Calculated properties

At the r2SCAN+rVV10 level, the reaction P=O + HCl → P(Cl)-OH of one molecule with one P=O bond in PSG with a 1:8 P:Si atomic ratio (modeled as Si32P4O74) (at one 1.45 Å bond picked as typical, with the attacked P bonded to O at 1.45, O at 1.57, O at 1.58 and O at 1.58 Å, and the double bond's O to 1 P, with the molecule beside it, before it reacts) (remark: the glass is a bond-switching model) shows an attacked-P to double-bond-O distance of 1.45 Å, an interatomic distance from the attacked P center to the Cl of the reacting molecule of 5.34 Å, a d(Cl_molecule–H_transferred) of 1.29 Å and an interatomic separation of the double bond's O and the transferred H of 2.74 Å.